Compound & Case & Theory & Remark & Out-of-plane polar cation-anion offset in cation plane 13 [Å] & Out-of-plane polar cation-anion offset in cation plane 14 [Å] & Out-of-plane polar cation-anion offset in cation plane 15 [Å] & Out-of-plane polar cation-anion offset in cation plane 16 [Å] & Out-of-plane polar cation-anion offset in cation plane 17 [Å] \\
\hline
a shorted capacitor of tetragonal (P4mm) BaTiO3 (001) on SrO-ended SrRuO3(001) and under Ir(001) & 17 cation planes thick, ending in TiO2, cubic perovskite SrRuO3 and fcc Ir strained to fit the film, abrupt single-domain model, polarized away from the top interface, reached by spontaneous reversal from the opposite polarity, planes counted from the interface that the polarization points away from & r²SCAN+rVV10 & not checked against measurements & 0.13 & 0.11 & 0.13 & 0.12 & 0.09 \\